- aqueous equilibrium [Zr(H2O)8]⁴⁺ + Cl⁻ ⇌ [ZrCl(H2O)7]³⁺ + H2O: ωB97M-V/SMD//B3LYP-D4 with no outer waters (remark: this method missed its lab check; the method's mean absolute error on like measurements is 8.1 log units) log stability constant (log₁₀ K) at 25 °C 7.5, Δ_rG° at 25 °C -42.6 kJ/mol
- the aqueous equilibrium [Co(H2O)6]²⁺ + CHO2⁻ ⇌ [Co(CHO2)(H2O)5]⁺ + H2O, ligand, in any protonation state: formate: r2SCAN-D4/SMD//B3LYP-D4 with 12 explicit outer waters (remark: the same calculation in ωB97M-V/SMD missed its lab check; the method's mean absolute error on like measurements is 1.9 log units) log stability constant (log₁₀ K) at 25 °C 3.5
- [Ru(H2O)6]³⁺(aq) + C3H6NO3⁻(aq) ⇌ [Ru(C3H6NO3)(H2O)4]²⁺(aq) + 2 H2O, ligand, in any protonation state: L-serinate: LC-ωPBE-D3(BJ)/SMD//B3LYP-D4 with no outer waters (remark: the same calculation in ωB97M-V/SMD missed its lab check; the method's mean absolute error on like measurements is 8.8 log units) log stability constant (log₁₀ K) at 25 °C 31.5
- the aqueous equilibrium [Cd(H2O)7]²⁺ + C5H7O2⁻ ⇌ [Cd(C5H7O2)(H2O)5]⁺ + 2 H2O, ligand, in any protonation state: acetylacetonate: ωB97M-V/C-PCM//B3LYP-D4 with no outer waters (remark: the same calculation in ωB97M-V/SMD missed its lab check) log stability constant (log₁₀ K) at 25 °C 14.4